According to DFT (LDA), CSe2 (Pa-3) has a formation energy of 0.88 eV per atom.
According to DFT-r2SCAN, TiNb2Ca3O9 (P-3m1, no. 164) has a density ρ of 4.468 g cm⁻³, an average nearest-neighbor distance ⟨dNN⟩ of 2.118 angstrom, a lattice parameter a of 5.580 angstrom, a cell length c of 6.863 angstrom and a mean bond length between the Ca site and its 12 nearest neighbours of 2.795 angstrom.
At the HSE06+D3 level, IBr3 (P-1, no. 2) (at 3 GPa) shows a theoretical smallest direct gap of 1.880 eV and a hole conductivity effective mass (directional harmonic mean) of 1.589 m_e.
According to DFT-HSE06, Ni12Zr2Si7 (P-3, no. 147) has an electronic DOS in a window of about ±0.4 eV centered on the Fermi energy of 0.360 states/eV per atom.
At the HSE12s level, Co3NbB2 (P6/mmm, no. 191) shows a mean atomic volume of 9.5 A^3/atom.
According to TM, PbSr3O4 (Pm-3m, no. 221) has a hole conductivity effective mass (directional harmonic mean) of 0.166 m_e.
At the rMS-RPBEl level, HfTi2PbO6 (Fm-3m, no. 225) (at 8 GPa) shows a theoretical energy gap of 0.00 eV.
At the WC level, δ1-molybdenum mononitride shows an electronic DOS in a window of about ±0.2 eV centered on the Fermi energy of 0.551 states/eV per atom and an average Fermi velocity of 6.235 10⁵ m/s.
According to DFT-r2SCAN, Ca8Bi3AsO2 (Amm2) has a formation energy of -1.79 eV per atom.
At the WC level, In4Ca3O9 (R32, no. 155) (remark: doubtful: it includes the strain energy of another functional's geometry) shows a formation energy of -2.14 eV per atom.
At the DFT-HSE06 level, BeHg3Te4 (R3m, no. 160) shows a theoretical smallest direct gap of 0.466 eV.
According to DFT-PBEsol, Cd2Ni3Pt3 (Pmmm, no. 47) (spin-polarized, FM) has an electronic DOS in a window of about ±0.2 eV centered on the Fermi energy of 0.947 states/eV per atom, a spin polarization near the Fermi level of -31.84 % and a max. atomic spin moment ms of 0.524 Bohr magnetons.
At the SG4 level, Sc4BaO7 (Pmmn, no. 59) shows an onset of the high-absorption region (α ≥ 10/μm) of 4.674 eV, a reflectivity at 589 nm of 12.72 %, an optical constant n at 589 nm of 2.109, a k at 589 nm of 0.000, an optical constant n at 193 nm of 2.510 and a k at 193 nm of 1.289.
According to DFT-PBEsol, cerium fluorosulfide (CeSF) (P6_3/mmc, no. 194) has a net magnetic moment μ of 0.33 μ_B/atom.
According to DFT-PBEsol, GaCuHf (P-62m, no. 189) has a lowest zone-center optical phonon frequency (negative if imaginary) of 95.70 cm⁻¹.
At the BEEF-vdW level, GaAlHf6N2 (Amm2, no. 38) (+1.6% strain along [001], no Poisson relaxation) shows an electronic DOS in a window of about ±0.2 eV centered on the Fermi energy of 0.495 states/eV per atom, a total energy per atom referenced to zero strain of 2.873 meV atom⁻¹ and a uniaxial stress (tension positive) of 3.454 GPa.
According to DFT-PBEsol, PdRh3 (Imm2, no. 44) has an electronic DOS in a window of about ±0.2 eV centered on the Fermi energy of 1.917 states/eV per atom and an average Fermi velocity of 2.566 10⁵ m/s.
According to DFT (LDA), SnAlFe (I4mm, no. 107) (+2.25% (001) biaxial strain) has a net magnetic moment μ of 0.31 μ_B/atom.
At the optPBE-vdW level, V5Al2C3 (R-3m) (+4.5% shear strain between [1-100] and [11-20]) shows a theoretical energy gap of 0.00 eV.
At the DFT-PBEsol level, NiCo3Ti2SiGe3 (P1, no. 1) (+2% uniaxial strain parallel to [100]) shows an electronic DOS in a window of about ±0.2 eV centered on the Fermi energy of 0.782 states/eV per atom, a total energy per atom referenced to zero strain of 3.424 meV atom⁻¹ and a uniaxial stress (tension positive) of 3.934 GPa.
At the DFT (LDA) level, stannite-type copper cobalt tin sulfide (remark: not the ground state) shows an electronic DOS in a window of about ±0.2 eV centered on the Fermi energy of 0.514 states/eV per atom, a spin polarization near the Fermi level of -56.39 % and a max. atomic spin moment ms of 1.894 Bohr magnetons.
According to DFT (LDA), KB6 (Pm-3m) has an electronic DOS in a window of about ±0.2 eV centered on the Fermi energy of 0.255 states/eV per atom.
According to WC, Ga4CaO7 (C2/c, no. 15) (+1.5% uniaxial strain parallel to [010]) has a theoretical energy gap of 2.61 eV.
At the DFT-HSE06 level, nickel perrhenate (NiRe2O8) (P-3, no. 147) (up-up-down magnetic order) shows a max. atomic spin moment ms of 1.746 Bohr magnetons and a relative energy E_rel (ferromagnetic start = 0) of 0.005 meV per Ni atom.